Calculated properties

Task: estimate the r2SCAN+rVV10 result for Ba4Zr3O10 (space group I4/mmm).
Answer: density 6.15 g/cm3, energy relative to the most stable decomposition products 0 meV atom⁻¹ and cohesive energy of the solid 6.81 eV per atom

Q: What does r2SCAN meta-GGA give for Cu$_2$Ge$_3$La$_2$(010) (space group Cmcm, No. 63)?
A: The surface formation energy is 1.14 J/m².

Q: What does r2SCAN+rVV10 give for Ag$_2$Rb$_2$Se$_4$Sn (space group C222, No. 21)?
A: The computed E$_g$ is 0.99 eV.

Q: What does r2SCAN+rVV10 give for RbAlSi3O8 (space group P-1)?
A: The heat of formation is -3.08 eV per atom.

Task: estimate the r2SCAN meta-GGA result for IrSb$_2$ (space group P2$_1$/c, No. 14).
Answer: shear modulus 82 GPa and E-modulus 204 GPa

Q: What does r2SCAN meta-GGA give for O$_4$SeTe (space group Ima2, No. 46)?
A: The density is 4.76 g/cm3, the energy relative to the most stable decomposition products is -11 meV atom⁻¹ and the cohesive energy of the solid is 3.59 eV per atom.
Measurements on O4SeTe (Cc) find a density of 4.927 g/cm³ (X-ray diffraction).

Q: What does DD-RSH-CAM with spin-orbit coupling give for In$_4$O$_9$Sc$_2$ (space group P$\bar{3}$c1, No. 165)?
A: The computed E$_g$ is 5.05 eV.

Task: estimate the r2SCAN, by a search for non-collinear orders result for MnSb$_2$Zr$_5$ (space group I4/mcm, No. 140).
Answer: net magnetic moment (non-collinear calculation) 0.00 μB per formula unit

Q: What does the study of doping limits (r2SCAN+rVV10, against HSE06's band edges) give for AsSbSe$_3$ (space group P2$_1$/c, No. 14)?
A: The Fermi-level limit for hole doping, measured upward from the top of the valence band is 0.07 eV, the n-type pinning energy below the CBM is 0.33 eV and the minimum of the electron and hole doping limits is 0.07 eV.

Task: estimate the r2SCAN+U+rVV10 result for CrO$_6$Zr$_2$ (space group P$\bar{1}$, No. 2).
Answer: volume 9.6 Å^3/atom

Q: What does an optimally tuned hybrid with spin-orbit coupling give for Li$_5$O$_5$Sb (space group C2/m, No. 12)?
A: The computed E$_g$ is 6.40 eV.

Task: estimate the r2SCAN+rVV10 result for Cu$_2$Pd$_3$Sr(10$\bar{1}$0) (space group P6/mmm, No. 191).
Answer: vacuum work function 2.89 eV

Task: estimate the r2SCAN meta-GGA result for Cl$_3$RbSr(0001) (space group R$\bar{3}$, No. 148).
Answer: semi-local DFT electron affinity (EA) 0.74 eV and semilocal IP 6.67 eV

Q: What does G0W0 from r2SCAN (with r2SCAN's spin-orbit coupling added) give for AsNaNb$_2$O$_8$ (space group P2$_1$/c, No. 14)?
A: The computed minimum direct band gap (G0W0+SOC) is 4.94 eV and the computed ΔE$_g$ (direct minus fundamental, SOC-corrected G0W0) is 0.02 eV.

Q: What does r2SCAN+rVV10 give for Pd$_{20}$Sb$_7$(11$\bar{2}$3) (space group R$\bar{3}$, No. 148)?
A: The vacuum work function is 4.79 eV.

Task: estimate the r2SCAN+rVV10 result for Ca$_2$MgSr$_2$ (space group I4/mmm, No. 139).
Answer: volume 42.9 Å^3/atom

Task: estimate the HSE06 with spin-orbit coupling result for CdPt$_2$Sb (space group Pbcm, No. 57).
Answer: computed E$_g$ 0.00 eV

Task: estimate the GGA-PBEsol result for the (10-12) surface of Pr2Ir3Al (space group P63/mmc).
Answer: surface formation energy 1.65 J/m²

Task: estimate the r2SCAN meta-GGA result for chalcopyrite CaGeN$_2$ (remark: no self-trapped carrier was found).
Answer: hole self-trapping energy 0.00 eV

Q: What does r2SCAN meta-GGA give for CuGa$_2$Ru (space group Fm$\bar{3}$m, No. 225)?
A: The volume is 13.4 Å^3/atom.

Task: estimate the r2SCAN meta-GGA result for Co$_2$Hf$_2$In$_5$Zr$_2$ (space group P2/m, No. 10).
Answer: surface energy of the most stable facet and termination 0.93 J/m² and work function Φ for the most stable facet and termination 4.09 eV

Task: estimate the r2SCAN meta-GGA result for the (102) surface of Fe2Pt (space group I4/mmm).
Answer: surface formation energy 2.09 J/m²

Q: What does BEEF-vdW, on RPBE's structures give for CO$_5$Ti$_4$(11$\bar{1}$) (space group C2, No. 5) (slab: large)?
A: The energy of adsorption E$_{ad}$ of hydrogen at the BEEF-vdW level is -0.55 eV.

Q: What does r2SCAN+rVV10 give for SrMg8Zn3Te12 (space group P1)?
A: The magnetic moment is 0.00 μB per atom.

Task: estimate the r2SCAN meta-GGA result for the point defect C$_\text{i}$ in BaGeNi (space group Pnma, No. 62) (remark: with the framework broken).
Answer: C–host binding energy for a single guest atom -1.70 eV

Q: What does r2SCAN+rVV10 give for Ba$_3$Zn$_4$ (space group Cmcm, No. 63)?
A: The heat of formation is -0.17 eV per atom.

Q: What does r2SCAN meta-GGA give for Ge$_2$Ru$_3$V$_2$ (space group R3m, No. 160)?
A: The density is 9.03 g/cm3 and the cohesive energy of the solid is 5.55 eV per atom.

Task: estimate the r2SCAN meta-GGA result for LiNb$_3$O$_{10}$Sr$_2$ (space group I$\bar{4}$m2, No. 119).
Answer: heat of formation -3.04 eV per atom

Task: estimate the r2SCAN+rVV10 result for chalcopyrite cadmium germanium phosphide.
Answer: shear modulus 39 GPa and E-modulus 99 GPa

Task: estimate the r2SCAN meta-GGA result for Ga$_9$Ni$_2$Y$_3$(011) (space group Immm, No. 71) (spin-unpolarized).
Answer: surface formation energy 1.17 J/m²

Q: What does an optimally tuned hybrid (PBE-based, from HSE06's permittivity) give for löllingite-type ruthenium diarsenide (permittivity: HSE06)?
A: The tuned short-range Hartree–Fock exchange fraction is 9.5 % and the WF spread Ω for the orbital used to tune the hybrid is 5.00 Å².

Task: estimate the r2SCAN meta-GGA result for Hf2SiAs3 (space group P-4m2).
Answer: density 9.33 g/cm3, energy relative to the most stable decomposition products 11 meV atom⁻¹, cohesive energy of the solid 5.13 eV per atom and total DOS at the Fermi energy 0.27 per eV per atom